r2SCAN gives trirutile WCr2O6 a lowest optical phonon frequency ω_opt(Γ) of 93 1/cm.
HSE06 predicts that cadmium pyrosulfate [P21/c] has a calculated bandgap energy of 6.3 eV.
r2SCAN+rVV10 predicts that TaSc2N3 [Pnma] has a modulus of rigidity of 191 GPa and a modulus of elasticity of 463 GPa.
r2SCAN+rVV10 gives BiSbTeSe2 [R3m] a calculated band gap of the free-standing monolayer of 1.06 eV.